Computed values

| Crystal | Symmetry | Method | CBM energy minus n-type Fermi-level pinning energy [eV] | p-type doping limit above the VBM [eV] |
|---|---|---|---|---|
| LuIn3O6 | P1 | the study of doping limits (r²SCAN, against HSE06's band edges) | -1.24 | 0.97 |